DFT results

compound  space group  system  lab value  functional  remark  result
CdY2ScN  P4/mmm  -  -  DFT-PBEsol  -  near-Fermi-level density of states (DOS, window half-width ≈ 0.2 eV) 0.749 states/eV per atom; isotropic shear modulus μ (Hill approximation) 63.62 GPa; polycrystalline Young's modulus (Hill) 155.8 GPa; elastic stiffness constant C11 183.0 GPa; elastic stiffness constant C12 27.43 GPa; elastic stiffness constant C13 64.41 GPa
In2Te  P-3m1, trigonal  -  -  DFT (r2SCAN)  -  lowest q = 0 optical phonon frequency ν_opt (minus sign if imaginary) 68.24 cm^-1
CdInGaTe4  I-4  -  -  hybrid DFT (HSE06)  -  average electron effective mass 0.14 mₑ
HfZr3Al4  Cm  -  -  DFT (r2SCAN)  -  Al-site bond length averaged over the 2 nearest neighbours 2.637 Å
P8SeS3  Cm  -  -  vdW-DF3-opt2  -  harmonic mean of the directional hole effective masses 0.267 mₑ; mixing enthalpy with respect to P21/m P2Se and P21/m P2S 0.140 meV per atom
B4P2AsSb  P-4m2, tetragonal  -  -  PBE0  -  calculated Eg (direct) 2.295 eV
BeZnCd2S4  P-42m, tetragonal  -  -  SevenNet-0 (machine-learned potential)  -  formation energy -0.73 eV atom⁻¹
V3InC2  P63/mmc, hexagonal  -  -  hybrid DFT (HSE06)  -  lowest q = 0 optical phonon frequency ν_opt (minus sign if imaginary) 63.44 cm^-1
hexagonal Fe3Sn  -  uniaxial strain ∥ [1-100]: -0.5%  -  PET-OMat-S (machine-learned potential)  without LO-TO splitting  maximum zone-center phonon frequency (no LO-TO splitting) 271 cm^-1
Pd5In  P-62m  on the lattice of Ag5In  -  DFT-PBEsol  -  near-Fermi-level density of states (DOS, window half-width ≈ 0.2 eV) 0.995 states/eV per atom; direction-averaged Drude plasma frequency 4.110 eV; basal-plane Drude plasma energy ħω_p 4.336 eV; Drude plasma frequency for light polarized along c 3.614 eV; mean ρ0 × λ over crystal directions 11.27 10⁻¹⁶ Ω m²; basal-plane resistivity scaling figure of merit (ρ0λ) 9.775 10⁻¹⁶ Ω m²
Sc5GaN6  P2/m  -  -  DFT-PBEsol  -  Debye temperature from elastic constants 811.5 K
Ti3Ni3GeSi2  P-62m, hexagonal  fixed Ti3Pd3GeSi2 cell  -  DFT-PBEsol  -  near-Fermi-level density of states (DOS, window half-width ≈ 0.2 eV) 0.661 states/eV per atom
AlAsSiSe  P3m1, trigonal  uniaxial strain ∥ [11-20]: +2%  -  DFT (LDA)  -  average volume per atom 23.2 Å3/atom
VMn2  I4/mmm, tetragonal  -  -  DFT (LDA)  without LO-TO splitting  maximum zone-center phonon frequency (no LO-TO splitting) 349 cm^-1
La3SnO  Pm-3m  +0.8% biaxial strain in the (001) plane  -  SevenNet-0 (machine-learned potential)  -  lowest q = 0 optical phonon frequency ν_opt (minus sign if imaginary) 35.81 cm^-1
AgTi4SnC2  P-6m2  -  -  hybrid DFT (HSE06)  doubtful: it includes the strain energy of another functional's geometry  formation energy -0.69 eV atom⁻¹
TaVCN  Imm2  -  -  DFT (r2SCAN)  -  bulk resistivity at room temperature 69.6 μΩ-cm
RbCdCl3  P63/mmc, hexagonal  -  -  hybrid DFT (HSE06)  -  calculated Eg (direct) 4.921 eV
ordered NaMg0.5Hg0.5F3  R3, rhombohedral  [1-100] axis strained by +1%, remaining dimensions unchanged  -  hybrid DFT (HSE06)  -  calculated bandgap 5.00 eV
TiWGe  P4/nmm, tetragonal  -  -  hybrid DFT (HSE06)  -  formation energy -0.01 eV atom⁻¹
CoCu5  Cmmm, orthorhombic  -  -  DFT (LDA)  doubtful: it includes the strain energy of another functional's geometry  formation energy 0.14 eV atom⁻¹
ordered BeSe0.4Te0.6  I-4m2, tetragonal  at 12 GPa  -  DFT (r2SCAN)  -  calculated bandgap 1.90 eV
InGa2P2As  Cm, monoclinic  -  -  DFT-PBEsol  -  bulk modulus 73 GPa
Mg2Co3Ga  R-3m, rhombohedral  biaxial ε∥ = +1%, (0001) plane  -  LDA (VWN)  -  calculated bandgap 0.00 eV
HfZr2N  Immm, orthorhombic  -  -  hybrid DFT (HSE06)  -  average volume per atom 18.0 Å3/atom
ordered Cs0.5Rb0.5LiSe  P4mm, tetragonal  -  -  DFT (r2SCAN)  without LO-TO splitting  maximum zone-center phonon frequency (no LO-TO splitting) 353 cm^-1
InGaAl2N4  R3m  -1.2% biaxial strain in the (0001) plane  -  PET-OMAD-S (machine-learned potential)  -  average volume per atom 11.7 Å3/atom
2H-Ag  -  [0001]–[11-20] shear strain: +6.75%  -  HSE12s  without LO-TO splitting  maximum zone-center phonon frequency (no LO-TO splitting) 163 cm^-1
ordered Hf0.75Zr0.25O2  P-43m, cubic  -  -  DFT-PBEsol  -  formation energy -3.50 eV atom⁻¹
wurtzite AlN  -  [1-100]–[11-20] shear strain: +3%  unstrained AlN (adamantine, P63mc): band gap = 6.2 eV (300 K)  PBEsol+D3  -  calculated bandgap 4.16 eV
TiGeO4  I-4m2, tetragonal  biaxial ε∥ = -1.2%, (001) plane  -  PET-OMAD-S+D3(BJ) (machine-learned potential)  -  average volume per atom 10.8 Å3/atom
Hf2V2N3  Imm2, orthorhombic  -  -  r2SCAN+SOC  -  near-Fermi-level density of states (DOS, window half-width ≈ 0.2 eV) 0.538 states/eV per atom